Calculated properties

formula  theory  remark  result
gas-phase reaction Zr(NMe2)4 + H2S → Zr(NMe2)3(SH) + HNMe2  ωB97M(2)//PBE0-D3(BJ)  not checked against measurements; the reactants first form a complex; the barrier from the reactants' complex may be much higher  enthalpy of activation at 298 K (one step, relative to separated reactants) -3.0 kJ mol⁻¹
the gas-phase silylation TiBr4 + Si2Cl6 → Ti(SiCl3)Br3 + SiBrCl3  PBE0-D3(BJ)//ωB97X-D3(BJ)  not checked against measurements  ΔH‡ (298 K, singlet path, vs. separated reactants) 207.3 kJ mol⁻¹
the gas-phase reaction SbH3 + HF → SbH2F + H2  r²SCAN-D4//PBE0-D3(BJ)  not checked against measurements; the barrier from the reactants' complex may be much higher  enthalpy of activation at 298 K (one step, relative to separated reactants) 125.1 kJ mol⁻¹
SnCl4 + Si2H6 → Sn(SiH3)Cl3 + SiH3Cl (silylation, gas phase)  r²SCAN-D4//ωB97X-D3(BJ)  not checked against measurements  ΔH‡ (298 K, singlet path, vs. separated reactants) 153.1 kJ mol⁻¹